Calculated properties

harmonic transition-state theory on optB88-vdW//rev-vdW-DF2 gives the reaction SiH2I2* → SiH2I* + I* on Si/Ti-terminated Ti5Si3(0001) (remark: the same calculation in rev-vdW-DF2 missed its lab check on barriers; the program warned about an electronic state; an adsorbate has partly split; it probably has a faster way to split) a log10(kf/s⁻¹) at 200 °C of 9.1, a log10(kf/s⁻¹) at 300 °C of 9.7 and a log10(kf/s⁻¹) at 400 °C of 10.1. harmonic transition-state theory on RPBE//rev-vdW-DF2 predicts that the reaction Mo(CH2CHCH2)Cp(CO)2* → Mo(CH2CHCH2)(CO)2* + (Cp)* on Mo(321) precovered with 10.8 NH per nm² (supercell area of 1.67 nm²) (remark: an adsorbed state may be short-lived; it may split as it lands; the path may rise further; only an estimate, as no saddle converged; may be too fast, as any rise to the separated fragments isn't counted; the reactant is unbound in this method, so this means little) has a log10(kf/s⁻¹) at 200 °C of -17.0, a log10(kf/s⁻¹) at 300 °C of -11.9 and a log10(kf/s⁻¹) at 400 °C of -8.3. harmonic transition-state theory on optB88-vdW//rev-vdW-DF2 gives the reaction Rh(EtCp)(cod)* → Rh(cyclo[CH2CH2CHCHCH2CHCHCH])(EtCp)* + H* on Rh(111) precovered with 1.3 (EtCp) per nm² (1.57 nm² cell, cod: 1,5-cyclooctadiene) (remark: the same calculation in rev-vdW-DF2 missed its lab check on clean surfaces' barriers; may be too fast, as any rise to the separated fragments isn't counted) a log10(kf/s⁻¹) at 200 °C of 7.8, a log10(kf/s⁻¹) at 300 °C of 8.6 and a log10(kf/s⁻¹) at 400 °C of 9.2. harmonic transition-state theory on RPBE//rev-vdW-DF2 predicts that the surface reaction Hf(NH3)I4_ads → Hf(NH2)I4_ads + H_ads on HfN(100), Hf/N termination (remark: a much lower path may exist) has a log10(kf/s⁻¹) at 200 °C of -4.6, a log10(kf/s⁻¹) at 300 °C of -1.7, a log10(kf/s⁻¹) at 400 °C of 0.4 and a common logarithm of the rate constant of the back reaction in s⁻¹ per site, at 300 °C and unit coverages of -8.0. harmonic transition-state theory on optB88-vdW//rev-vdW-DF2 gives the dissociation of adsorbed Ir(CH2CHCH2)(CO)3 into adsorbed Ir(CH2CHCH)(CO)3 and H on CH2CHCH2-precovered Ir(111) (3.1 CH2CHCH2 per nm²) (supercell area of 1.61 nm²) (remark: the same calculation in rev-vdW-DF2 missed its lab check on clean surfaces' barriers; a bond is so stretched that an adsorbate may be little more than its pieces; a ligand is bound by another atom than usual; the barrier may be far too high, as the path may not begin at the reactant's lowest pose; may be too fast, as any rise to the separated fragments isn't counted) a log10(kf/s⁻¹) at 200 °C of 5.5, a log10(kf/s⁻¹) at 300 °C of 6.9 and a log10(kf/s⁻¹) at 400 °C of 7.9. harmonic transition-state theory on RPBE//rev-vdW-DF2 predicts that the dissociation of adsorbed CH3OH into adsorbed CH2OH and H on CO-precovered Ru(0001) (9.8 CO per nm²) (supercell area of 1.02 nm²) has a log10(kf/s⁻¹) at 200 °C of -0.5, a log10(kf/s⁻¹) at 300 °C of 1.8, a log10(kf/s⁻¹) at 400 °C of 3.4 and a common logarithm of the rate constant of the back reaction in s⁻¹ per site, at 300 °C and unit coverages of 5.9. harmonic transition-state theory on r²SCAN+rVV10//rev-vdW-DF2 gives Si2Cl6* dissociation to SiCl2SiCl3* and Cl* on CH3-precovered (8.8 nm⁻²), Si-terminated C54-TiSi2(111) (supercell area of 1.36 nm²) (remark: the same calculation in rev-vdW-DF2 missed its lab check on clean surfaces' barriers; the surface itself rearranges; may include a further rebuilding of the surface; the barrier may be too low, as DFT didn't follow the whole path; may be too fast, as any rise to the separated fragments isn't counted) a log10(kf/s⁻¹) at 200 °C of -5.3, a log10(kf/s⁻¹) at 300 °C of -2.1, a log10(kf/s⁻¹) at 400 °C of 0.1 and a log10 of the probability of reaction per impinging gas molecule at 300 °C, provided the layer does not block it of -15.5. harmonic transition-state theory on rev-vdW-DF2 gives the SiH3Cl* → SiH3* + Cl* elementary reaction on Si-terminated CoSi2 ((111) facet) with an Cl precoverage of 9.9 per nm² (supercell area of 1.12 nm²) (remark: this method missed its lab check on clean surfaces' barriers; the surface itself rearranges; the layer has a lower arrangement that the search missed; the saddle has no imaginary mode on a rigid slab; the layer rearranges into a higher form than its reference, and a lower one may exist; may include a further rebuilding of the surface; DFT didn't follow the whole path) a log10(kf/s⁻¹) at 200 °C of -28.4, a log10(kf/s⁻¹) at 300 °C of -21.8 and a log10(kf/s⁻¹) at 400 °C of -17.1. harmonic transition-state theory on rev-vdW-DF2 predicts that the reaction Ni(iPr-dad)2* → Ni(iPr-dad)* + iPr-dad* on Al/Ni-terminated NiAl(110) precovered with 21.9 Ni per nm² (1.64 nm² cell, iPr-dad: 1,4-diisopropyl-1,4-diazabutadiene) (remark: this method missed its lab check on clean surfaces' barriers; the barrier may be far too high, as the path may not begin at the reactant's lowest pose; the program warned about an electronic state; DFT didn't follow the whole path; may be too fast, as any rise to the separated fragments isn't counted) has a log10(kf/s⁻¹) at 200 °C of 3.4, a log10(kf/s⁻¹) at 300 °C of 5.2, a log10(kf/s⁻¹) at 400 °C of 6.4 and a base-10 logarithm of the reactive sticking coefficient at 300 °C of 0.0. harmonic transition-state theory on rev-vdW-DF2 gives the reaction MoH* → Mo* + H* on Mo/Si-terminated tetragonal MoSi2(110) (remark: this method missed its lab check on barriers) a log10(kf/s⁻¹) at 200 °C of 9.9, a log10(kf/s⁻¹) at 300 °C of 10.4, a log10(kf/s⁻¹) at 400 °C of 10.8 and a common logarithm of the rate constant of the back reaction in s⁻¹ per site, at 300 °C and unit coverages of 12.7. harmonic transition-state theory on optB88-vdW//rev-vdW-DF2 gives the reaction NH* + O* → OH* + N* on Al/Cu-terminated θ-CuAl2(101) (remark: the same calculation in rev-vdW-DF2 missed its lab check on barriers) a lg(kf/s⁻¹) at 200 °C, site-normalised, unit coverages of -1.4, a lg(kf/s⁻¹) at 300 °C, site-normalised, unit coverages of 1.1 and a lg(kf/s⁻¹) at 400 °C, site-normalised, unit coverages of 2.9. harmonic transition-state theory on RPBE//rev-vdW-DF2 gives the reaction Ru(acac)2(CO)2* → Ru(acac)(CO)2* + acac* on Al-terminated RuAl(100) precovered with 4.3 C2H5 per nm² (1.61 nm² cell, acac: acetylacetonate) (remark: only an estimate, as no saddle converged; may be too fast, as any rise to the separated fragments isn't counted; the reactant is unbound in this method, so this means little) a log10(kf/s⁻¹) at 200 °C of 13.0, a log10(kf/s⁻¹) at 300 °C of 13.1 and a log10(kf/s⁻¹) at 400 °C of 13.1.